Simulation summary

formula	space group	system	method	remark	result
α-quartz SiO2	-	complex formed by F on the O site and F on the O site, charge -1, spin 1/2, about C1 symmetry, nucleus: O with 2 Si at 1.59 to 1.68 Å, 3.71 Å from the atom with the most spin	DD-PBE0 on HSE06 geometries	this charge is never the stable one	isotropic part of the ¹⁷O hyperfine tensor -48.5 MHz; A_dip(¹⁷O) (A∥ = A_iso + 2A_dip) -8.17 MHz; eQV_zz/h at the ¹⁷O nucleus -4.87 MHz; ∫(ρ↑ − ρ↓) dV over the atom's Voronoi cell 0.055 electrons
m-HfO2	-	As on the Hf site, charge -2, spin 1/2, about C1 symmetry, nucleus: O with 3 Hf at 2.04 to 2.14 Å, 2.86 Å from the atom with the most spin	r2SCAN on HSE06 geometries	this charge is never the stable one; in a test radical the isotropic part was over 25% off the all-electron value	isotropic part of the ¹⁷O hyperfine tensor -13.9 MHz; A_dip(¹⁷O) (A∥ = A_iso + 2A_dip) -1.41 MHz
α-Al2O3	R-3c	Cu on Al's site, charge 0, spin 1, about C3 symmetry, nucleus: O with 3 Al at 1.86 to 1.97 Å and 1 Cu at 2.00 Å, 2.0 Å from the atom with the most spin, mean of 3 alike	r2SCAN on HSE06 geometries	in a test radical the isotropic part was over 25% off the all-electron value	isotropic part of the ¹⁷O hyperfine tensor -26.9 MHz; A_dip(¹⁷O) (A∥ = A_iso + 2A_dip) -13.7 MHz